Computed values

Crystal; Method; Remark; Result
P-3m1 SiTe2(10-10)/I4/mcm Nb5Ge3(211) interface; r2SCAN+rVV10; -; "work of separation per unit area 2.62 J/m^2; d_min (film–substrate) 2.61 Å; contact potential 0.33 eV"
Fd-3m YPt2(100) on I41/a BaWO4(001); r2SCAN+rVV10; this method failed a lab check: work of separation; work of separation per unit area 1.40 J/m^2
TiAl(101) on top of LiGaO2(010); r2SCAN+rVV10; this method failed its lab check; "interface separation energy 2.11 J/m^2; adhesion energy Wad (capped at twice the metal's surface energy) 2.11 J/m^2; wetting angle 88 deg"
Fm-3m MgS(100)/Cmc2_1 SrBi2Ta2O9(100) interface; r2SCAN+rVV10; -; "work of separation per unit area 1.09 J/m^2; d_min (film–substrate) 2.03 Å; interface dipole (ID) 0.67 eV"
Fm-3m PtIn2(111) on P63mc ZnS(0001)A [4H polytype]; r2SCAN+rVV10; this method failed a lab check: work of separation; work of separation per unit area 0.78 J/m^2
P-3m1 Ba5Nb4O15(0001)/R-3 MgPdF6(0001) interface; r2SCAN+rVV10; -; "work of separation per unit area 1.62 J/m^2; d_min (film–substrate) 2.01 Å; interface dipole (ID) -4.96 eV"
P6/mmm YSi2(11-20)/Pm-3n Mo3Ge(111) interface; r2SCAN+rVV10; -; "work of separation per unit area 3.73 J/m^2; d_min (film–substrate) 2.48 Å; contact potential -0.23 eV"
P213 CoSi(110) on Pm-3m Ni3Ge(110); r2SCAN+rVV10; -; "work of separation per unit area 4.39 J/m^2; d_min (film–substrate) 2.22 Å; contact potential 0.66 eV"
F-43m LiZnN(110)/P2/c InNbO4(010) interface; r2SCAN+rVV10; -; "work of separation per unit area 1.43 J/m^2; d_min (film–substrate) 1.89 Å; interface dipole (ID) -0.83 eV"
F-43m ZnSe(100)/P4/nmm PrOBr(001) interface; r2SCAN+rVV10; -; "work of separation per unit area 0.44 J/m^2; d_min (film–substrate) 2.88 Å; interface dipole (ID) 0.29 eV"
Ga(010) on top of WSi2(001); r2SCAN+rVV10; -; "interface separation energy 2.27 J/m^2; adhesion energy Wad (capped at twice the metal's surface energy) 2.27 J/m^2; interlayer distance at the interface 2.26 Å"
Ru(0001) on top of Ta2O5(100); r2SCAN+rVV10; this method failed a lab check: a work of adhesion's change between two substrates; "interface separation energy 1.38 J/m^2; adhesion energy Wad (capped at twice the metal's surface energy) 1.38 J/m^2; wetting angle 125 deg"
P6/mmm BaAg5(10-10)/P-3m1 BaMg2P2(10-11) interface; r2SCAN+rVV10; this method failed a lab check: work of separation; work of separation per unit area 1.09 J/m^2
P4/mmm BaNb4O6(001)/R-3m Bi(01-12) interface; r2SCAN+rVV10; -; "work of separation per unit area 0.74 J/m^2; d_min (film–substrate) 3.11 Å; contact potential -0.91 eV"
Cd(0001) on top of corundum-structured Al2O3(0001); r2SCAN+rVV10; this method failed a lab check: a work of adhesion's change between two substrates; "interface separation energy 0.81 J/m^2; adhesion energy Wad (capped at twice the metal's surface energy) 0.81 J/m^2"
P2_1 HfZrO4(001) [ferroelectric hafnia (100)]/I4_1/a ZrGeO4(001) interface; r2SCAN+rVV10; -; "work of separation per unit area 3.16 J/m^2; d_min (film–substrate) 2.14 Å; interface dipole (ID) 0.30 eV"
I-42d AgInSe2(110)/F-43m CdS(110) interface; r2SCAN+rVV10; -; "work of separation per unit interface area 0.98 J/m^2; closest approach of atoms across the junction 2.45 Å; interfacial dipole step Δ_dip 0.17 eV"
Cd(0001) on top of V-ended SrVO3(001); r2SCAN+rVV10; -; "interface separation energy 0.76 J/m^2; adhesion energy Wad (capped at twice the metal's surface energy) 0.76 J/m^2; interlayer distance at the interface 2.61 Å"
Pb(111) on top of GaN(11−20); r2SCAN+rVV10; this method failed its lab check; "interface separation energy 0.81 J/m^2; adhesion energy Wad (capped at twice the metal's surface energy) 0.81 J/m^2; wetting angle 42 deg"
I4/mmm Sr2ZnN2(001)/I4/mmm BaO2(001) interface; r2SCAN+rVV10; -; "work of separation per unit area 1.16 J/m^2; d_min (film–substrate) 2.36 Å; interface dipole (ID) -1.01 eV"
Cmcm ZrSi(001)/F-43m GaN(110) interface; r2SCAN+rVV10; this method failed a lab check: work of separation; work of separation per unit area 2.18 J/m^2
Pm-3m TmMg(100)/P31c Si3N4(10-10) interface; r2SCAN+rVV10; this method failed a lab check: work of separation; work of separation per unit area 3.83 J/m^2
I-42d CdSiAs2(110)/P-4m2 InGaP2(100) [zincblende (110)] interface; r2SCAN+rVV10; -; "work of separation per unit interface area 1.61 J/m^2; closest approach of atoms across the junction 2.29 Å; interfacial dipole step Δ_dip -0.27 eV"
Fm-3m HfN(100) on F-43m BeS(100); r2SCAN+rVV10; this method failed a lab check: work of separation; work of separation per unit area 1.49 J/m^2
P-4m2 InGaAs2(112) [zincblende (110)]/P-4m2 AlInP2(100) [zincblende (110)] interface, fit 3; r2SCAN+rVV10; -; "work of separation per unit interface area 1.85 J/m^2; closest approach of atoms across the junction 2.37 Å; interfacial dipole step Δ_dip -0.19 eV"
P-42_1m AgYTe2(001)/Pm-3m Sr3BiN(100) interface; r2SCAN+rVV10; -; "work of separation per unit area 1.17 J/m^2; d_min (film–substrate) 2.09 Å; interface dipole (ID) 2.18 eV"
P63/mmc Ta3AlC2(0001) on P63/mmc WS2(0001); r2SCAN+rVV10; this method failed a lab check: work of separation; work of separation per unit area 2.22 J/m^2
P6_3mc GaN(10-10)/P6_3mc AlN(10-10) interface; r2SCAN+rVV10; -; "work of separation per unit area 4.93 J/m^2; d_min (film–substrate) 1.87 Å; interface dipole (ID) 0.47 eV"
R-3m Ba2PCl(10-14)/P3_121 Te(10-10) interface; r2SCAN+rVV10; -; "work of separation per unit area 0.85 J/m^2; d_min (film–substrate) 2.50 Å; interface dipole (ID) -1.72 eV"
Pm-3m MgAg(110) on P63/mmc GaSe(0001); r2SCAN+rVV10; this method failed a lab check: work of separation; work of separation per unit area 0.36 J/m^2
Mo(110) on Ti-ended Ti3SiC2(0001) (312 MAX structure); r2SCAN+rVV10; -; "interface separation energy 4.92 J/m^2; adhesion energy Wad (capped at twice the metal's surface energy) 4.92 J/m^2; wetting angle 63 deg; interlayer distance at the interface 2.44 Å"
Cu(111) on top of VN(110); r2SCAN+rVV10; -; "interface separation energy 2.67 J/m^2; adhesion energy Wad (capped at twice the metal's surface energy) 2.67 J/m^2; wetting angle 64 deg; interlayer distance at the interface 2.02 Å"